Calculated properties

We ran DD-RSH-CAM with spin-orbit coupling on BiAlB2O6 (No. 5) and found that its calculated excess of the least direct gap over the band gap by DD-RSH-CAM is 0.25 eV.
When SrSm2O4 (Fd-3m) is calculated with DD-RSH-CAM (remark: 4f levels left out), the calculated excess of the least direct gap over the band gap by DD-RSH-CAM is 0.12 eV.
When CaSrP2 (No. 189) is calculated with DD-RSH-CAM with spin-orbit coupling, the calculated excess of the least direct gap over the band gap by DD-RSH-CAM is 0.82 eV.
When Zn4SeS3 (No. 215) is calculated with DD-RSH-CAM with spin-orbit coupling, the calculated excess of the least direct gap over the band gap by DD-RSH-CAM is 0.00 eV.
We ran DD-RSH-CAM with spin-orbit coupling on GaCdAgTe3 (No. 9) and found that its calculated excess of the least direct gap over the band gap by DD-RSH-CAM is 0.00 eV.
When theta-Al2O3 (C2/m) is calculated with DD-RSH-CAM, the calculated excess of the least direct gap over the band gap by DD-RSH-CAM is 0.32 eV.
When ScSbS3 (No. 62) is calculated with DD-RSH-CAM with spin-orbit coupling, the calculated excess of the least direct gap over the band gap by DD-RSH-CAM is 0.08 eV.
When MgCu2GeSe4 (No. 31) is calculated with DD-RSH-CAM with spin-orbit coupling, the calculated excess of the least direct gap over the band gap by DD-RSH-CAM is 0.00 eV.
We ran DD-RSH-CAM with spin-orbit coupling on Zr3Sc4O12 (No. 2) and found that its calculated excess of the least direct gap over the band gap by DD-RSH-CAM is 0.06 eV.
When AlAgSiTe4 (No. 82) is calculated with DD-RSH-CAM with spin-orbit coupling, the calculated excess of the least direct gap over the band gap by DD-RSH-CAM is 0.59 eV.
When AlZn2CuSe4 (No. 121) is calculated with DD-RSH-CAM with spin-orbit coupling, the calculated excess of the least direct gap over the band gap by DD-RSH-CAM is 0.00 eV.
When HfCu4Te4 (No. 121) is calculated with DD-RSH-CAM with spin-orbit coupling, the calculated excess of the least direct gap over the band gap by DD-RSH-CAM is 0.24 eV.
When GaNa5Ge2 (No. 11) is calculated with DD-RSH-CAM with spin-orbit coupling, the calculated excess of the least direct gap over the band gap by DD-RSH-CAM is 0.60 eV.
When CdC2O4 (No. 14) is calculated with DD-RSH-CAM with spin-orbit coupling, the calculated excess of the least direct gap over the band gap by DD-RSH-CAM is 0.07 eV.
When Ag3AsS4 (Pmn21) is calculated with DD-RSH-CAM with spin-orbit coupling, the calculated excess of the least direct gap over the band gap by DD-RSH-CAM is 0.00 eV.
We ran DD-RSH-CAM with spin-orbit coupling on VLaO4 (No. 88) and found that its calculated excess of the least direct gap over the band gap by DD-RSH-CAM is 0.14 eV.
We ran DD-RSH-CAM on kyanite (Al2SiO5) (P-1) and found that its calculated excess of the least direct gap over the band gap by DD-RSH-CAM is 0.12 eV.
When hexagonal BaTiO3 (P63/mmc) is calculated with DD-RSH-CAM with spin-orbit coupling, the calculated excess of the least direct gap over the band gap by DD-RSH-CAM is 0.00 eV.
When AlZn2AgSe4 (No. 121) is calculated with DD-RSH-CAM with spin-orbit coupling, the calculated excess of the least direct gap over the band gap by DD-RSH-CAM is 0.00 eV.
When Ta7BiO19 (No. 188) is calculated with DD-RSH-CAM with spin-orbit coupling, the calculated excess of the least direct gap over the band gap by DD-RSH-CAM is 0.00 eV.
We ran DD-RSH-CAM with spin-orbit coupling on CaNb2O4 (Pbcm) and found that its calculated excess of the least direct gap over the band gap by DD-RSH-CAM is 0.25 eV.
We ran DD-RSH-CAM with spin-orbit coupling on InGa2As3 (Cc) and found that its calculated excess of the least direct gap over the band gap by DD-RSH-CAM is 0.00 eV.
We ran DD-RSH-CAM with spin-orbit coupling on Zn2AsN3 (No. 36) and found that its calculated excess of the least direct gap over the band gap by DD-RSH-CAM is 0.10 eV.
When orthorhombic Sr2SiO4 is calculated with DD-RSH-CAM with spin-orbit coupling, the calculated excess of the least direct gap over the band gap by DD-RSH-CAM is 0.00 eV.
We ran DD-RSH-CAM with spin-orbit coupling on pyrochlore Ti2Lu2O7 and found that its calculated excess of the least direct gap over the band gap by DD-RSH-CAM is 0.04 eV.
We ran DD-RSH-CAM with spin-orbit coupling on chalcopyrite SnMgAs2 and found that its calculated excess of the least direct gap over the band gap by DD-RSH-CAM is 0.00 eV.
We ran DD-RSH-CAM with spin-orbit coupling on GaCa3N3 (No. 176) and found that its calculated excess of the least direct gap over the band gap by DD-RSH-CAM is 0.32 eV.
We ran DD-RSH-CAM with spin-orbit coupling on Rh2CaO4 (No. 62) and found that its calculated excess of the least direct gap over the band gap by DD-RSH-CAM is 0.02 eV.
When ZrCuNaSe3 (No. 62) is calculated with DD-RSH-CAM with spin-orbit coupling, the calculated excess of the least direct gap over the band gap by DD-RSH-CAM is 0.00 eV.
We ran DD-RSH-CAM with spin-orbit coupling on AlCdCuTe3 (No. 8) and found that its calculated excess of the least direct gap over the band gap by DD-RSH-CAM is 0.00 eV.
We ran DD-RSH-CAM with spin-orbit coupling on Ag2ZnSnS4 (I-42m) and found that its calculated excess of the least direct gap over the band gap by DD-RSH-CAM is 0.00 eV.
When RbSmC2O6 (No. 15) is calculated with DD-RSH-CAM (remark: 4f levels left out), the calculated excess of the least direct gap over the band gap by DD-RSH-CAM is 0.00 eV.